Simulation summary

vanadium monophosphide [I4_1md]; GAM; bulk modulus: 204 GPa